Simulation summary

Calculations on a C atom (in C9H17N2Zr; bonded to 3 H and N; one of 4 alike) of the adsorbed product of the step Ge-H* + ZrCp(NMe2)3 → Ge-Zr(C5H5)(NMe2)2* + HNMe2 on Ge(100)-(2×1):H with H–Ge–Ge–H dimers (adsorbate coverage of 0.78 per nm²) with HSE06 ΔSCF on r²SCAN+rVV10 geometries (remark: its lab check passed, but had no case like this; the product may have lower forms) yield a core-level C 1s binding energy (from the vacuum level of the adsorbate-free surface, calibrated to one measured line) of 290.49 eV.
With CCSD(T)//ωB97X-D3(BJ), we obtain for the gas-phase dissociation SbH2(NEt2) → SbH(NEt2) + H (remark: not checked against measurements) a bond dissociation energy at 0 K of 2.62 eV.
With rev-vdW-DF2 on r²SCAN+rVV10 geometries, we obtain for Pd adatom on freestanding 1H-MoS<sub>2</sub> (monolayer, ε = 4% biaxial tension) with one S vacancy on each side, nearest to each other (remark: not checked against measurements; assumes that the spin changes freely; leaving the opening costs more) a barrier to pass through the sheet from where it lands of 1.33 eV.
With r²SCAN on r²SCAN+rVV10 geometries, we obtain for 2H-MoS2 (P63/mmc) with Ti on 2% of the Mo sites (3.7×10²⁰ cm⁻³) (bulk layered crystal, periodic array of neutral dopants, at the undoped r2SCAN+rVV10 lattice, no spin-orbit coupling) (remark: not checked against measurements; its carriers just fill a band of the ordered array, and might be free in a random alloy) a shift of the valence band edge on doping (aligned at the host's cores) of 0.098 eV, a spectral weight kept by the valence band edge of 87 %, a share of the valence band edge on Ti of 3.9 %, a shift of the conduction band edge on doping (aligned at the host's cores) of 0.027 eV, a spectral weight kept by the conduction band edge of 98 % and a share of the conduction band edge on Ti of 0.2 %.
Calculations on an O atom (in a molecule with no bond to the surface; bonded to P; accepting 2 H bonds from O) of intact adsorbed BuPO3H2 on surface-hydroxylated (0001) α-Al<sub>2</sub>O<sub>3</sub> (areal density of bridging OH = 15.3 nm⁻²) (adsorbate coverage of 0.73 per nm²) with r²SCAN on r²SCAN+rVV10 geometries yield a Bader charge of O (ground state) of -1.51 e, a Bader charge of O (with the core hole, counting its charge) of -0.84 e and an adsorbate's gain of Bader electrons with the core hole (which overstates the charge transfer) of 0.11.
With r²SCAN, we obtain for an O atom (bonded to 4 Zn; 3.31 Å from the defect) at an O vacancy (charge 0; the missing O was bonded to 5 Zn; nearest metals Zn at 1.7 Å, Zn at 1.8 Å, Zn at 2.0 Å, Zn at 2.1 Å and Zn at 2.5 Å) in amorphous indium zinc oxide with an atomic In:Zn ratio of 1:2 (remark: such values missed their lab check; a learned potential made the glass; it may ionize in a larger cell) a quadrupole coupling C_Q of ¹⁷O of 2.49 MHz and a field-gradient asymmetry η of 0.47.
Calculations on vacancy-mediated Sn diffusion on the Ta sublattice in WC-type tantalum(III) nitride (path: the lowest for long-range travel) with RPBE (remark: a rival form or path lies close; not checked against measurements) yield a migration volume (positive if pressure raises the barrier) of 3.0 Å³, a slope of the migration barrier with tensile biaxial strain in the (001) plane of -132 meV/%, a slope of the migration barrier with tensile strain under uniaxial stress along [100] (minimum over orientations) of -113 meV/% and a slope of the migration barrier with tensile strain under uniaxial stress along [100] (maximum over orientations) of 61 meV/%.
With r²SCAN, we obtain for an O atom (of a hydroxyl; neighbours Ga at 1.85 Å (which has 4 O), Zn at 2.20 Å (4 O), In at 2.22 Å (5 O); H at 1.015 Å; 1.01 Å from the defect) at interstitial H (charge +1; as a hydroxyl; nearest metals Ga at 2.5 Å, In at 2.7 Å, Zn at 2.7 Å, Zn at 2.7 Å and Zn at 2.9 Å) in amorphous 1:1:2 indium-gallium-zinc oxide (remark: such values missed their lab check; a learned potential made the glass) a quadrupole coupling C_Q of ¹⁷O of -4.51 MHz and a field-gradient asymmetry η of 0.63.
Calculations on Ta<sub>24</sub>Ti<sub>36</sub>N<sub>40</sub> in the amorphous state (melt-and-quench method) with r²SCAN on PBEsol geometries (remark: a learned potential made the glass) yield a density of states at the Fermi level of 0.46 states/(eV atom).
Calculations on Al on Mg's site next to B on Mg's site in MgO (Fm-3m) (charge +2, Cs symmetry, local vibrational mode: the highest of 4) with PBEsol at r²SCAN's lattice (remark: its lab check passed, but had no case like this) yield a harmonic wavenumber (78-site cell, one k-point) of 1142 cm-1.
Calculations on an O atom (neighbours Ga at 1.84 Å (which has 4 O), Ga at 1.86 Å (4 O), Zn at 1.95 Å (4 O)) in amorphous Ga-Zn oxide (Ga:Zn = 1:1) (defect-free, quenched sample 6, 1 eV broadening, energy scale calibrated to ZnO's measured peak) with LAK with a full core hole on r²SCAN geometries (remark: not checked against measurements; a learned potential made the glass) yield a peak cross-section of the O K-edge absorption (1st of 2 peaks) of 1.23 Mb and a peak cross-section of the O K-edge absorption (2nd of 2 peaks) of 0.37 Mb.
With r²SCAN on HSE06 geometries, we obtain for Ta incorporated on the Al sublattice in 2H-aluminium nitride (charge -1, spin 3/2, about Cs symmetry, nucleus: Al with 4 N at 1.85 to 1.92 Å, 2.93 Å from the atom with the most spin, mean of 2 alike) (remark: sensitive to the k-mesh; the isotropic part lacks core polarization) an isotropic ²⁷Al hyperfine coupling a of 7.86 MHz and an axial ²⁷Al hyperfine coupling b (A∥ = a + 2b) of -0.35 MHz.
Calculations on an O atom (bonded to 2 In, 1 Ga and 1 Zn; 2.85 Å from the defect) at an O vacancy (charge +2; the missing O was bonded to 2 Ga and 1 Zn; nearest metals Zn at 2.1 Å, Ga at 2.4 Å, Zn at 2.9 Å, Ga at 2.9 Å and In at 3.1 Å) in InGaZnO<sub>4</sub> (amorphous) with HSE06 on r²SCAN geometries (remark: such values missed their lab check; a learned potential made the glass) yield a quadrupole coupling C_Q of ¹⁷O of 3.25 MHz.
With transition-state theory on HSE06-D3(BJ)//r²SCAN+rVV10, we obtain for the reaction O-H* + GaMe3 → O-GaMe2* + CH4 (first ligand exchange) on hydroxylated monoclinic HfO<sub>2</sub>(-111) with 2.3 terminal OH, 2.3 bridging OH and 2.3 H<sub>2</sub>O per nm² (1.31 nm² supercell) (remark: r2SCAN+rVV10 missed its lab check on barriers) a log10 of the rate of crossing the barrier in s⁻¹ (from the gas at 1 Torr, per free site, 200 °C) of 4.3, a log10 of the rate of crossing the barrier in s⁻¹ (from the gas at 1 Torr, per free site, 300 °C) of 3.5 and a log10 of the rate of crossing the barrier in s⁻¹ (from the gas at 1 Torr, per free site, 400 °C) of 3.0.
Calculations on atomic I adsorbed on Si-terminated TaSi2(10-12) precovered with 11.8 Si per nm² (1.53 nm² cell) with rev-vdW-DF2 yield a net Bader charge on the adsorbate of -0.46 e, a work function change on adsorption of 0.05 eV and a highest harmonic wavenumber of the adsorbate of 141 cm-1.
Calculations on a defect pair of Zr incorporated on the Si sublattice and S incorporated on the O sublattice in low quartz (silicon(IV) oxide) (charge +1, spin 1/2, about C1 symmetry, nucleus: Si with 3 O at 1.60 Å and 1 S at 2.13 Å, 2.13 Å from the atom with the most spin) with PBEsol on HSE06 geometries yield a net spin on the atom (in its Voronoi cell) of 0.009 electrons.
With HSE06-D3(BJ) on r²SCAN+rVV10 geometries, we obtain for a bilayer of GaSe-type In2SeTe (Se-In-In-Te from the bottom) midway between AbbA BaaB and AbbA CbbC stacking (sites labeled bottom to top, uppercase for anions and lowercase for cations) (remark: not checked against measurements) an electrostatic potential step (vacuum above minus below) of 519.9 mV.
With r²SCAN, we obtain for a Zn atom (bonded to 3 O; to 4 O without the defect; 1.88 Å from the defect) at an O vacancy (charge 0; the missing O was bonded to 2 In, 1 Ga and 1 Zn; nearest metals In at 1.7 Å, Zn at 1.9 Å, Ga at 2.1 Å, In at 2.7 Å and Zn at 3.7 Å) in amorphous 2:1:3 indium-gallium-zinc oxide (remark: not checked against measurements; a learned potential made the glass; with the core hole its sign may differ) an initial-state Zn 1s binding-energy shift (relative to its element's mean in the defect-free film) of 0.49 eV and an initial-state Zn 1s binding-energy shift (relative to the same atom without the defect) of 0.78 eV.
With PBEsol on r²SCAN geometries, we obtain for Sb diffusing by the vacancy mechanism in titanium disilicide (Cmcm) (on the Si site, paired with a V_Si, axes a < c < b) (remark: not checked against measurements) a solute-vacancy binding energy (positive if they attract) of 0.80 eV.
Calculations on a Xe atom (no bond to the surface) of reacted XeF2 (split into Xe (with no bond to the surface) and 2 × F (on Al)) on bare Al(111) (coverage 0.91 per nm²) with RPBE ΔSCF on r²SCAN+rVV10 geometries (remark: its lab check passed, but had no case like this; other products may be lower) yield a core-level Xe 3d5/2 binding energy (from the Fermi level, calibrated to one measured line) of 670.31 eV.
Calculations on C incorporated on the O sublattice in rutile germanium(IV) oxide (P4<sub>2</sub>/mnm) (charge state -1, 1 unpaired electron, free-carrier scattering neglected, defect concentration 1 × 10²⁰ cm⁻³) with r²SCAN + T-matrix and Boltzmann transport (remark: this method missed its lab check on dopants that give free carriers; leaves out scattering by the defect's spin or reorientation) yield a mean phonon-defect scattering rate from the mass change alone (1.5 THz) of 0.00045 ns⁻¹, a mean phonon-defect scattering rate from the mass change alone (2 THz) of 0.0014 ns⁻¹, a mean phonon-defect scattering rate from the mass change alone (3 THz) of 0.0062 ns⁻¹, a mean phonon-defect scattering rate from the mass change alone (4 THz) of 0.017 ns⁻¹, a mean phonon-defect scattering rate from the mass change alone (6 THz) of 0.12 ns⁻¹ and a mean phonon-defect scattering rate from the mass change alone (8 THz) of 0.78 ns⁻¹.
Calculations on an In atom (bonded to 5 O; 2.75 Å from the defect) at interstitial H (charge -1; as a hydroxyl; nearest metals Ga at 2.3 Å, Ga at 2.4 Å, In at 2.7 Å, In at 2.8 Å and In at 3.0 Å) in amorphous In-Ga-Zn oxide (In:Ga:Zn = 2:3:1) with HSE06 on r²SCAN geometries (remark: such values missed their lab check, which had only other elements; a learned potential made the glass; metals trap two of the electrons, and in HSE06 such forms are almost never as stable as charge +1; includes a lasting rearrangement of the glass) yield a quadrupole coupling C_Q of ¹¹⁵In of -373 MHz.
With r²SCAN+rVV10//rev-vdW-DF2, we obtain for H transfer to the surface, BH<sub>2</sub>OC(CH<sub>3</sub>)(CHC(CH<sub>3</sub>)(O))* → BHOC(CH<sub>3</sub>)(CHC(CH<sub>3</sub>)(O))* + H*, on Ir(211) (remark: the same calculation in rev-vdW-DF2 missed its lab check; the path may not begin at the reactant's pose; no saddle, as the path falls straight to the products) an energy of the proposed path's top relative to the gas-phase reactant of -3.14 eV.
Calculations on W on Hf's site next to a vacancy of O in HfZrO4 (Pc) (polar orthorhombic phase, Hf and Zr in alternate (001) planes, charge +2, on the O site with 2 Hf at 2.13 to 2.25 Å and 2 Zr at 2.13 to 2.26 Å, atom: W with 6 O at 1.85 to 2.19 Å, part of the defect) with r²SCAN (remark: the ground state's spin is unsure) yield a Bader charge of W (ground state) of 2.33 e.